Q: What does PBEsol give for hexagonal SiC (silicon carbide) (space group P6₃mc) (4H, uniaxial compressive stress along [21̄1̄0])?
A: The true stress in compression at 12% strain is 76.6 GPa, the true stress in compression at 14% strain is 94.4 GPa and the true stress in compression at 16% strain is 111.4 GPa.

Task: estimate the r²SCAN result for Ir (space group Fm-3m) (in compression along [110], other stresses relaxed) (remark: past the first instability in r2SCAN).
Answer: true stress in compression at 12% strain 127.7 GPa, true stress in compression at 14% strain 157.1 GPa, true stress in compression at 16% strain 184.9 GPa, true stress in compression at 17.4% strain 193.8 GPa, true stress in compression at 18% strain 189.9 GPa and true stress in compression at 18.5% strain 175.3 GPa

Q: What does r²SCAN give for hexagonal Ru (ruthenium) (space group P6₃/mmc) (compressed along the [21̄1̄0] axis, cell otherwise free to relax) (remark: past the first instability in r2SCAN)?
A: The true stress in compression at 18% strain is 108.9 GPa.

Q: What does RPBE give for CoSi2 (space group Fm-3m) (fluorite-type structure, in compression along [110], other stresses relaxed) (remark: past the first instability in r2SCAN)?
A: The true stress in compression at 18% strain is 17.7 GPa, the true stress in compression at 19% strain is 19.0 GPa, the true stress in compression at 20% strain is 18.3 GPa, the true stress in compression at 20.5% strain is 16.6 GPa, the true stress in compression at 21% strain is 14.8 GPa and the true stress in compression at 22% strain is 13.1 GPa.

Task: estimate the PBEsol result for cubic RuAl (ruthenium aluminide) (space group Pm3̄m) (compressed along the [100] axis, cell otherwise free to relax) (remark: past the first instability in r2SCAN).
Answer: true stress in compression at 18% strain 78.4 GPa, true stress in compression at 19% strain 79.2 GPa, true stress in compression at 20% strain 80.3 GPa, true stress in compression at 22% strain 89.7 GPa, true stress in compression at 24% strain 103.8 GPa and true stress in compression at 26% strain 123.1 GPa

Q: What does RPBE give for NiSi (space group Pnma) (MnP-type structure, axes b < a < c, in compression along [001], other stresses relaxed) (remark: not well converged with the k-mesh, so an early peak may not be real)?
A: The true stress in compression at 0.8% strain is 0.97 GPa, the true stress in compression at 2% strain is 2.47 GPa, the true stress in compression at 4% strain is 4.67 GPa, the true stress in compression at 6% strain is 6.90 GPa, the true stress in compression at 8% strain is 8.20 GPa and the true stress in compression at 9% strain is 8.23 GPa.

Q: What does RPBE give for cubic TiN (titanium nitride) (space group Fm3̄m) (compressed along the [111] axis, cell otherwise free to relax)?
A: The true stress in compression at 12% strain is 49.3 GPa, the true stress in compression at 14% strain is 56.3 GPa, the true stress in compression at 16% strain is 61.9 GPa, the true stress in compression at 18% strain is 65.6 GPa, the true stress in compression at 19.3% strain is 66.1 GPa and the true stress in compression at 20% strain is 65.9 GPa.

Q: What does PBEsol give for TaN (space group P-6m2) (WC-type structure, in compression along [2-1-10], other stresses relaxed)?
A: The true stress in compression at 0.8% strain is 4.76 GPa, the true stress in compression at 2% strain is 12.6 GPa, the true stress in compression at 4% strain is 27.6 GPa, the true stress in compression at 6% strain is 44.6 GPa, the true stress in compression at 8% strain is 63.8 GPa and the true stress in compression at 10% strain is 85.5 GPa.